First-principles data

According to GW (G0W0 from PBE), monoclinic MgZn₂CdO₄ in Pm has a calculated bandgap of 1.95 eV.

At the PBEsol level, substitutional nitrogen on the oxygen site (N_{O}) (site 6 of 6) in monoclinic K₃TaNb₂O₉ in Cm (11.1% N doping) shows a total spin magnetic moment of the cell of 1 Bohr magnetons and a maximum local spin moment of 0.497 Bohr magnetons.

According to LDA, a (100)-oriented surface of tetragonal GeSiO₄ in P-42₁m (6.5 Å thick film) has an ionisation energy of 8.57 eV.

At the PBEsol level, a neutral W vacancy in WAl5 in P6322 (48-atom cell) shows a density of states within about 0.4 eV of the Fermi energy of 0.235 states/eV per atom.

According to r²SCAN+SOC, the (11-20) surface of WC-type NbN in P-6m2 (8.8 Å film) (remark: doubtful: it includes the strain energy of another functional's geometry) has a γ_surf of 3.20 J/m2.

At the BLYP level, SrAgAs in P63/mmc shows a calculated E_gap (HOMO-LUMO) of 0.000 eV.

At the PET-OMAD-S+D3(BJ) (machine-learned potential) level, substitutional bismuth on the magnesium site (Bi_{Mg}) (site 1 of 2) in tetragonal Mg₃Zn₂O₅ in I4/mmm (1 out of 15) shows a substitution energy of 6.63 eV.

At the optB88-vdW level, Ti4TaNbRu6 in Amm2 (remark: doubtful) shows a density of states within about 0.4 eV of the Fermi energy of 0.623 states/eV per atom.